{"compound": "gaseous Cr(C6H6)", "system": "name: (benzene)chromium", "method": "ωB97M-V//ωB97X-D3(BJ)", "2S+1 (ground state)": 7}